{"formula": "InGaZnO₄ in a low-density amorphous state at 5.24 g/cm³", "case": "O atom (bonded to 1 In and 2 Ga at 1.84 to 2.11 Å) (the higher in coupling of 2 such), pristine, quenched model 1", "xc": "HSE06 on r2SCAN geometries", "remark": "such values missed their lab check; a learned potential made the glass", "¹⁷O quadrupole coupling constant (C_Q) [MHz]": 5.31}